First-principles data

When an O atom (neighbours Ga at 1.87 Å (which has 5 O), Zn at 1.95 Å (4 O), In at 2.18 Å (6 O); 3.51 Å from the defect) at an O vacancy holding one H (charge -1; as H on metal; the missing O was bonded to 1 In, 1 Ga and 1 Zn; nearest metals In at 1.7 Å, Ga at 1.8 Å, Zn at 2.1 Å, Zn at 2.8 Å and Ga at 3.1 Å) in amorphous InGaZnO4 quenched at 3 K/ps is calculated with HSE06 on r2SCAN geometries (remark: such values missed their lab check; a learned potential made the glass; metals trap two of the electrons, and in HSE06 such forms are almost never as stable as charge +1), the NQCC C_Q for ¹⁷O is 3.08 MHz and the quadrupolar asymmetry parameter ηQ is 0.27.
We ran transition-state theory on r2SCAN+rVV10 on the reaction C3H9Si* + H2 → C3H10Si + H* at a full inhibitor layer of (dimethylamino)trimethylsilane (bound by SiMe3(NMe2) + H* → SiC3H9* + C2H7N; 0.7 per nm²) on methylated amorphous SiO2 (a model of SiOCH), with 2.8 Si-CH3 and 1.4 OH per nm² (1.45 nm² cell, gas at 10 Pa) (remark: this method missed its lab check on layers' densities and losses; one patch of a glass that a learned potential made; the slab may have a lower form) and found that its common logarithm of k_des in s⁻¹ for the volatile product at 250 °C is 12.4 and its log10 of the probability of reaction per gas-surface collision at 250 °C is -27.6.